Computed values

- Cu2HfRuS5 in P2_1/c, monoclinic: r2SCAN+rVV10 volume 17.8 Å³ per atom
- Co4BeSi8 in Cmmm: DFT (r2SCAN) formation energy -0.29 eV per atom